Simulation summary

formula, system, theory, remark, κ_lat(300 K) at a defect concentration of 1×10¹⁷ cm⁻³ [W/(m K)], phonon heat conductivity for 1 × 10¹⁸ defects per cubic centimetre at 300 K [W/(m K)], "lattice thermal conductivity κ_l (300 K, 1e19 defects/cm³) [W/(m K)]", "lattice thermal conductivity κ_L (300 K, 1e20 defects/cm³) [W/(m K)]"
zinc-blende SiC, "C-site Ni (Ni_C), neutral charge state", PBEsol (partly with r2SCAN force constants) + T-matrix and Boltzmann transport, "the same calculation in r2SCAN missed its lab check; may not be converged in the phonon mesh; from a small supercell, whose images affect the defect strongly; the force constants are rough", 476, 432, 291, 115